[DFT (r2SCAN)] (001)-oriented orthorhombic Rh4Si2Y surface (Pnma), Rh termination above Si: surface energy per unit area = 1.87 J/m2
[DFT (r2SCAN)] 4H-CSi (P63mc), Si-Mg pair (SiC–MgSi) (remark: Mg_Si–Si_C(+4) may not be converged): ε(4+/3+) − E_v = 0.28 eV
[hybrid DFT (HSE06)] (001)-oriented triclinic NaP15 surface (P-1), P termination above 2 P, 2 P, P and P, from the bulk band edges: E_vac − E_VBM = 5.85 eV
[r2SCAN+rVV10 with HSE06 band edges] orthorhombic AgBaLaSSe2 (Cmcm), substitutional N impurity at the S site (NS): emission FWHM at 300 K for electron capture in charge state 0 = 0.43 eV
[hybrid DFT (HSE06)] h-BN, H interstitial (H_i): ε(+/-) − E_v = 3.05 eV, E_c − ε(+/-) = 2.50 eV
[r2SCAN+rVV10] trigonal P2Sn2Sr (P-3m1): monolayer IP = 4.90 eV, monolayer electron affinity = 3.47 eV, layer thickness between outermost atomic planes = 6.73 Å, monolayer strain on release from the crystal = -0.7 %, center-to-center distance between adjacent layers in the bulk = 9.74 Å, closest atomic contact between neighboring layers = 3.83 Å
[r2SCAN+rVV10] monoclinic AuF6Pd2 (C2/m): Au-site μ_spin magnitude (incl. SOC) = 0.50 Bohr magnetons
[DFT (r2SCAN)] (113)-oriented tetragonal B18Ba2Sr surface (P4/mmm), 9 B termination above Ba2Sr: mean tensile surface stress (τ_11 + τ_22)/2 = 0.6 N/m
[DFT (r2SCAN)] Y2(CN2)3 (R-3c), (11-20) surface, ending in CN4 over 2 C: outward relaxation of surface C atoms relative to the slab center = -0.02 Å
[hybrid DFT (HSE06)] orthorhombic F2NP (Cmc21), Cu interstitial (Cu_i): ε(+/-) − E_v = 3.90 eV, E_c − ε(+/-) = 3.76 eV
[DFT (r2SCAN)] olivine-type Al2MgS4, self-trapped hole: E_ST = 0.26 eV, energy level above the valence band maximum = 1.18 eV, distortion energy E_dist = 0.92 eV
[r2SCAN with HSE06 band edges] X2-Lu2SiO5 (C2/c), interstitial Lu: ε(3+/2+) − E_v = 4.61 eV, E_c − ε(3+/2+) = 1.64 eV, ε(2+/+) − E_v = 5.21 eV, E_c − ε(2+/+) = 1.04 eV, ε(+/0) − E_v = 5.50 eV, E_c − ε(+/0) = 0.75 eV
[hybrid DFT (HSE06)] orthorhombic O3ScY (Pnma), substitutional N impurity at the O site (NO), 8d site (0.19, 0.57, 0.69) (remark: further charges may be stable): ε(3+/2+) − E_v = 1.19 eV, E_c − ε(3+/2+) = 5.14 eV, ε(2+/+) − E_v = 1.66 eV, E_c − ε(2+/+) = 4.67 eV, ε(+/0) − E_v = 2.00 eV, E_c − ε(+/0) = 4.33 eV
[DFT (r2SCAN)] (211)-oriented cubic Ge3Y4 surface (I-43d), a half-occupied layer of Y termination above Y and Ge: WF = 2.95 eV
[hybrid DFT (HSE06)] monoclinic Al2CaO4 (P21/c), vacancy on the O sublattice (VO), 4e (0.49, 0.66, 0.56) (remark: further charges may be stable): ε(2+/0) − E_v = 3.79 eV, E_c − ε(2+/0) = 2.47 eV
[PBE0] hexagonal La2O3 (P-3m1), O-Ge pair (O_i–Ge_La) (remark: some electrons of Ge_La–O_i(-5) may be the host's own; the host may rearrange around Ge_La–O_i(-5)): complex binding energy (Ge_La³⁻ + O_i²⁻ -> (Ge_La–O_i)⁵⁻, energy released on pairing) = -0.12 eV
[DFT (r2SCAN)] hexagonal O11SrTa4 (P6322), neutral vacancy on the Ta sublattice (VTa), 6g position, fractional coordinates 0.64, 0, 0, Ta-rich chemical potential: formation energy = 15.17 eV
[r2SCAN+rVV10 with HSE06 band edges] orthorhombic AsCdPSn (I212121), substitutional O impurity at the P site (OP), in the growth environment that most promotes this defect (remark: further charges may be stable): energy of defect formation with the Fermi level at the gap centre = 1.72 eV
[DFT (r2SCAN)] (100)-oriented half-Heusler AlLiSi surface, a half-occupied layer of LiAl termination above Si, from the bulk band edges: conduction band minimum below the vacuum level = 3.32 eV
[r2SCAN+rVV10] SnGeTe2 (Pnma), (001) surface, ending in Sn over Te: calculated surface gap = 0.30 eV
[DFT (r2SCAN)] reidite (ZrSiO4) (I41/a), (101) surface, ending in ZrO over O, from the bulk band edges: conduction band minimum below the vacuum level = 1.75 eV
[DFT (r2SCAN)] NaBeAs (P63/mmc), (10-10) surface, ending in Be (out of BeAs) over As (out of BeAs) and 2 Na, from the bulk band edges: conduction band minimum below the vacuum level = 1.55 eV
[DFT (r2SCAN)] (0001)-oriented hexagonal AsP2SbZr4 surface (P-6m2), a half-occupied layer of Sb termination above Zr: surface energy per unit area = 1.65 J/m2
[hybrid DFT (HSE06)] (101)-oriented monoclinic SSe2Zn3 surface (Cc), SSe2Zn3 termination above SSe2Zn3, from the bulk band edges: E_vac − E_VBM = 6.41 eV